Formula & Theory & V/N [Å^3/atom] \\
\hline
orthorhombic MgSiN2 & PBEsol & 10.7 \\